At the HSE06 level, InGaSeS2 (space group Cc) shows a highest vibration at Γ, without the longitudinal shift, in HSE06 of 387 cm⁻¹, a strength of the strongest infrared line in HSE06 of 365 km/mol per formula unit, a strength per volume of all the infrared lines in HSE06 of 10.96 km/mol per Å³, a share of the strongest infrared line in the strength of all, in HSE06 of 26 % and a frequency of the strongest infrared line in HSE06 of 282 cm⁻¹. According to HSE06+D3, YAgS2 (space group R3m, No. 160) has a calculated least direct gap of 3.42 eV, a calculated band gap with spin-orbit coupling of 2.51 eV, a density of 4.77 g/cm³ and an energy above competing phases of 58 meV/atom. According to strained cells' stresses (r2SCAN), BeCdGe2P4 (space group I-4) has a longitudinal modulus, as AMSET was given it of 150 GPa. At the r2SCAN level, BaSrCoN2(100) surface (space group C2/m, No. 12) shows an ionization potential of 1.94 eV. At the rev-vdW-DF2 level, Mg2Ga2TeS4 (space group P-3m1, No. 164) shows a volume of 22.4 Å³ per atom. At the r2SCAN with the coupling to phonons level, LaPdZnSi2 (space group I-4m2, No. 119) shows a Sommerfeld coefficient γ in r2SCAN, with any correction for spin-orbit coupling of 3.63 mJ/(mol K²). At the r2SCAN+rVV10 level, InAs2Te(201) surface (space group P4/mmm, No. 123) (remark: perhaps lowered by a distortion) shows a surface energy of 0.14 J/m². At the r2SCAN level, half-Heusler CoMnTe shows a formation energy of -0.15 eV per atom.